ωB97M-V//ωB97X-D3(BJ) run on gaseous SnMe3(CF3), name: trimethyl(trifluoromethyl)tin (remark: the ion is at best metastable) finished: weight of Sn-centered 5p orbitals in the relaxed anion's excess-electron orbital = 37 %, weight of C-centered 2p orbitals in the relaxed anion's excess-electron orbital = 19 %, weight of Sn-centered 5s orbitals in the relaxed anion's excess-electron orbital = 18 %, weight of C-centered 2s orbitals in the relaxed anion's excess-electron orbital = 12 %, weight of the relaxed anion's excess-electron orbital outside the span of the occupied free-atom shells = 6 %, √⟨r²⟩ of the excess-electron orbital at the anion's equilibrium structure = 2.2 Å
ωB97M-V//ωB97X-D3(BJ) run on gaseous SnCl(OMe), name: chloro(methoxo)tin finished: weight of Sn-centered 5p orbitals in the relaxed anion's excess-electron orbital = 90 %, weight of Cl-centered 3p orbitals in the relaxed anion's excess-electron orbital = 4 %, √⟨r²⟩ of the excess-electron orbital at the anion's equilibrium structure = 2.1 Å
ωB97M-V//ωB97X-D3(BJ) run on gaseous SnBr2, name: tin dibromide finished: weight of Sn-centered 5p orbitals in the relaxed anion's excess-electron orbital = 86 %, weight of Br-centered 4p orbitals in the relaxed anion's excess-electron orbital = 11 %, √⟨r²⟩ of the excess-electron orbital at the anion's equilibrium structure = 2.1 Å
ωB97M-V//ωB97X-D3(BJ) run on gaseous SnMe2(OH)2, name: dihydroxodimethyltin finished: weight of Sn-centered 5p orbitals in the relaxed anion's excess-electron orbital = 39 %, weight of O-centered 2p orbitals in the relaxed anion's excess-electron orbital = 24 %, weight of Sn-centered 5s orbitals in the relaxed anion's excess-electron orbital = 21 %, weight of H-centered 1s orbitals in the relaxed anion's excess-electron orbital = 5 %, weight of the relaxed anion's excess-electron orbital outside the span of the occupied free-atom shells = 7 %, √⟨r²⟩ of the excess-electron orbital at the anion's equilibrium structure = 2.2 Å